Co3Ta (R-3m), +1.2% equibiaxial strain in (0001) by PBEsol → DOS within ~0.4 eV of E_F 1.111 states/eV per atom, total energy per atom referenced to zero strain 5.469 meV atom⁻¹, average of the two in-plane principal stresses (tension taken as positive) 6.207 GPa